{"compound": "ε-Cu3Sn", "space_group": "Pmmn", "system": "+1.2% shear strain between [100] and [010]", "method": "r²SCAN", "mean NN distance [Å]": 2.609, "min. Sn–1NN distance [Å]": 2.693, "distance from Sn to its farthest first-shell neighbor [Å]": 2.766}